First-principles data

compound, space group, method, VBM depth below vacuum [eV]
(100)-oriented orthorhombic Li2Mn2(SO4)3 surface, Pbcn, r2SCAN+U, 6.47